| crystal | case | theory | remark | result |
|---|---|---|---|---|
| amorphous InGaZnO4 | O atom (neighbours Ga at 1.96 Å (which has 3 O), Ga at 2.00 Å (5 O), Zn at 2.04 Å (4 O), In at 2.30 Å (5 O); 2.87 Å from the defect) at an O vacancy (charge +1; the missing O was bonded to 1 In, 2 Ga and 1 Zn; nearest metals Ga at 2.0 Å, In at 2.4 Å, Ga at 2.5 Å, Ga at 2.8 Å and Zn at 2.9 Å) | HSE06 on r2SCAN geometries | not checked against measurements; a learned potential made the glass; it may ionize in a larger cell; this form is never the stable one in HSE06 | ¹⁷O Fermi contact term -103 MHz; principal value of A(¹⁷O) with the smallest magnitude -93.0 MHz; intermediate-magnitude principal component of the oxygen-17 hyperfine interaction -93.0 MHz; principal ¹⁷O hyperfine coupling constant of largest magnitude -122 MHz |
| CH3NC(CH3)NCH2 adsorbate on the Al/Ni-terminated NiAl(110) facet | - | r2SCAN+rVV10//rev-vdW-DF2 | the same calculation in rev-vdW-DF2 missed its lab check on binding energies | harmonic-oscillator adsorption free energy at 10 Pa, 200 °C -1.22 eV; harmonic-oscillator adsorption free energy at 10 Pa, 300 °C -0.92 eV; harmonic-oscillator adsorption free energy at 10 Pa, 400 °C -0.62 eV |
| 4H-SiC | iron-on-silicon substitution, 4H polytype, charge +2, spin 1, on the hexagonal site of Si, about C3v symmetry, nucleus: Si with 4 C at 1.88 to 1.89 Å, 5.33 Å from the atom with the most spin, mean of 9 alike | PBEsol on HSE06 geometries | may be spin-contaminated; the isotropic part lacks core polarization | isotropic HFCC of ²⁹Si -0.70 MHz; ²⁹Si anisotropic hyperfine parameter b (with A∥ = a + 2b) -0.12 MHz |
| amorphous In-Zn oxide (In:Zn = 5:1) | Zn atom (bonded to 4 O; 3.28 Å from the defect) at an O vacancy (charge 0; the missing O was bonded to 4 In; nearest metals In at 2.1 Å, In at 2.2 Å, In at 2.6 Å, In at 2.7 Å and Zn at 3.3 Å) | r2SCAN meta-GGA | such values missed their lab check; a learned potential made the glass; the structure isn't a minimum in HSE06 | ⁶⁷Zn quadrupole coupling C_Q (eQV_zz/h) -20.5 MHz; η (EFG) 0.82 |
| gas-phase dissociative electron attachment e⁻ + Si(allyl)Me3 → SiMe3⁻ + allyl | - | PBE0-D3(BJ)//ωB97X-D3(BJ) | not checked against measurements | thermochemical threshold E_th(0 K) 2.36 eV |
| amorphous In-Zn oxide (In:Zn = 1:3) | Zn atom (bonded to 4 O; 2.24 Å from the defect) at an O vacancy (charge 0; the missing O was bonded to 1 In and 3 Zn; nearest metals Zn at 1.7 Å, In at 1.9 Å, Zn at 1.9 Å, Zn at 2.2 Å and Zn at 3.0 Å) | HSE06 on r2SCAN geometries | such values missed their lab check; a learned potential made the glass; it may ionize in a larger cell | ⁶⁷Zn quadrupole coupling C_Q (eQV_zz/h) 20.9 MHz |
| SiH3 adsorbed on Si-terminated PtSi(011) (axes b < a < c) | - | rev-vdW-DF2 | - | shortest adsorbate-surface Si-Si bond length 2.35 Å; Si-H bond length of the adsorbed species 1.49 Å |
| baddeleyite-type HfO2 | interstitial titanium atom, spin magnetic moments of 0 and 1 μB in charge states 0 and -1, respectively | HISS | the spin is unsure; a lower electronic state was found; from an extrapolated curve; such values missed their lab check | structural relaxation energy of the q = -1 state from the atomic positions of the q = 0 state 1.22 eV; S (q = -1, from the q = 0 geometry) 44 |